Crystal & Symmetry & System & Method & Remark & Result & experiment \\
\hline
InSb3Se6 & P21/m & - & N12 & - & calculated band gap 0.42 eV & - \\
L12 AuCu$_{3}$ & Pm$\bar{3}$m, no. 221 & lutetium dopant on a gold site, 1 out of 8 & AM05 & doubtful: it includes the strain energy of another functional's geometry & substitution energy E$_{sub}$ -0.13 eV & - \\
As$_{3}$Nb$_{8}$P$_{5}$ & Amm2, no. 38 & neutral phosphorus monovacancy (site 1 of 4), periodic cell with 32 atoms & DFT (r2SCAN) & - & average outward relaxation of the first-neighbor shell around the defect 0.034 Å; displacement d$_{max}$ of the most displaced host atom 0.071 Å & - \\
La$_{8}$NP$_{3}$S$_{3}$ & R$\bar{3}$m, no. 166 & selenium dopant on a phosphorus site, 1 out of 6 & r2SCAN+SOC & doubtful: it includes the strain energy of another functional's geometry & substitution energy E$_{sub}$ -0.82 eV & - \\
DyIS & Pmmn, no. 59 & - & HISS & not the ground state & net magnetic moment μ 1.67 μB per atom & - \\
Ca2Hf3O8 & C2/m & - & DFT-PBEsol & - & calculated band gap 4.21 eV & - \\
IrLiSbSc & F$\bar{4}$3m, no. 216 & - & r2SCAN+D3(BJ)-ATM & - & volume per atom 16.3 Å³ per atom & - \\
TiFeP & P-62m & S substituting for P (next to 3 Fe and 6 Ti), 1 in 9 & hybrid DFT (HSE06) & - & N(E) within ~0.4 eV of E$_{F}$ 0.319 states/eV per atom & - \\
PtPd3Ni4 & I4/mmm & (100) surface, 9.4 Å film & AM05 & doubtful: it includes the strain energy of another functional's geometry & surface energy γ 2.29 J/m^2 & - \\
OSc$_{6}$Sn$_{2}$ & P$\bar{3}$m1, no. 164 & (0001)-oriented surface, 20.4 Å slab & OFR2 & - & N(E) within ~0.2 eV of E$_{F}$ 1.243 states/eV per atom & - \\
Fr2MoOCl5 & I4mm & (100) surface, 14.5 Å film & DFT-PBEsol & - & CBM depth below vacuum 4.72 eV & - \\
Co$_{2}$Ga$_{2}$Sr & - & (100) film, around 10 angstroms thick, outermost gallium swapped out for aluminum & DFT-PBEsol & - & ⟨d$_{NN}$⟩ 2.444 Å; z$_{max}$ − z$_{min}$ of the atomic positions 9.249 Å; nearest-neighbour distance from a substitution site to the rest of the slab 2.237 Å & - \\
HgMg$_{3}$SeTe$_{3}$ & R3m, no. 160 & - & PBEsol+D3 & - & hole effective mass m$_{h}$* harmonically averaged over directions 0.290 m0; excess enthalpy over a mechanical mixture of P$\bar{4}$3m Mg$_{3}$HgTe$_{4}$ and P$\bar{4}$3m Mg$_{3}$HgSe$_{4}$ 7.801 meV atom⁻¹ & - \\
LaPdMnGe2 & I-4m2 & neutral Pd vacancy, 25-atom cell & DFT (r2SCAN) & - & N(E) within ~0.4 eV of E$_{F}$ 0.379 states/eV per atom; spin polarisation near the Fermi level 6.85 %; M$_{tot}$ per cell 20.36 μB; maximum site-projected spin moment 3.995 μB & - \\
TiVInC & P63mc & - & DFT (r2SCAN) & - & N(E) within ~0.2 eV of E$_{F}$ 0.598 states/eV per atom & - \\
Co$_{8}$Fe$_{2}$MnNi & Cmm2, no. 35 & - & DFT-PBEsol & doubtful; without LO-TO splitting & highest-frequency Γ mode without LO–TO splitting 273 1/cm & - \\
Ag$_{3}$Al$_{2}$Cu$_{3}$ & Pmm2, no. 25 & - & hybrid DFT (HSE06) & - & volume per atom 14.8 Å³ per atom & - \\
Ge$_{2}$IrSr & C2/c, no. 15 & sodium dopant on a strontium site, 1 out of 8 & DFT (r2SCAN) & - & N(E) within ~0.4 eV of E$_{F}$ 0.438 states/eV per atom & - \\
Ag$_{2}$BaIn$_{2}$Mg & P$\bar{3}$m1, no. 164 & lead dopant on an indium site, doped with 25% lead & DFT (LDA) & - & N(E) within ~0.4 eV of E$_{F}$ 0.475 states/eV per atom & - \\
Pd$_{2}$SnTi$_{2}$ & R$\bar{3}$m, no. 166 & - & MS0 & - & net magnetic moment μ 0.42 μB per atom & - \\
PtSe$_{2}$ (platinum diselenide) & Pa$\bar{3}$, no. 205 & - & HISS & - & calculated band gap 0.00 eV & PtSe2 (1T, P-3m1): band gap = 0.62 eV (film, bilayer, scanning tunneling spectroscopy) \\
NiRhTa$_{2}$V$_{4}$ & Pm, no. 6 & - & DFT-PBEsol & - & ΔH$_{f}$ -0.20 eV/atom & - \\
RuBiSb & P21/c & (010) surface, 13.6 Å film & HSE12s & - & calculated minimum vertical band gap 0.320 eV & - \\
S$_{6}$SeTeW$_{4}$ & Pm, no. 6 & - & DFT (LDA) & - & hole effective mass m$_{h}$* harmonically averaged over directions 0.802 m0 & - \\